DFT results

crystal & space group & system & method & remark & result \\
\hline
Cd₄SSe₂Te & R3m & -2% biaxial strain in the (10-10) plane & PBEsol & without LO-TO splitting & highest zone-center phonon frequency 278 cm⁻¹ \\
ScLu₃Se₃O₄ & Amm2 & - & PBEsol & - & lowest optical phonon at the zone centre (negative if imaginary) 42.65 cm⁻¹ \\
Zn₆CuV & P4/mmm & - & LDA & - & density of states within about 0.2 eV of the Fermi level 0.454 states/eV per atom \\
KNa2POS3 & Cm & +4.5% biaxial strain in the (001) plane, other dimensions held & revM06 & - & calculated band gap 5.34 eV \\
ZnGa2SnN4 & I-4 & - & r2SCAN & - & lowest optical phonon at the zone centre (negative if imaginary) 161.0 cm⁻¹ \\
ordered Cd₀.₈Hg₀.₂Se & R3m & at 8 GPa & PBEsol0+SOC & - & calculated band gap 1.62 eV \\
CoMnSrP₂ & I-4m2 & - & PBEsol & - & volume 16.0 Å³ per atom \\
ZrHfSr₂O₆ & Pm & - & PBEsol & - & lowest optical phonon at the zone centre (negative if imaginary) 50.34 cm⁻¹ \\